DFT results

Q: What does HSEsol give for Al on Si's site in α-quartz SiO2 (P3221) (in its lowest form at each charge) (remark: the supercell may bias an open shell's anisotropy; not checked against measurements)?
A: The strain derivative of the formation energy in charge state 0 under tensile biaxial strain in the (001) plane is -37 meV/%, the strain derivative of the defect formation energy for uniaxial stress along [100] (tensile strain positive), charge state 0, minimum over defect orientations is -21 meV/% and the maximum ∂E_form/∂ε over orientations, uniaxial tension along [100] with lateral relaxation, charge state 0 is -6 meV/%.